Simulation summary

PBEsol on r2SCAN geometries run on Ni3 Si1 (No. 221), Nb_Si, chemical potentials bounded by the elemental phases or spontaneous vacancy formation, competing compounds not considered (remark: not checked against measurements) finished: solution energy (Ni-rich, Nb from bulk Nb) = -0.91 eV, solution energy (Si-rich, Nb from bulk Nb) = 1.20 eV
r2SCAN meta-GGA run on N1 Ta1 (No. 189), Pt_Ta, most favorable crystallographically distinct site (remark: not checked against measurements; may not be converged with the cell's size) finished: solution energy (against bulk Pt and bulk Ta) = 4.27 eV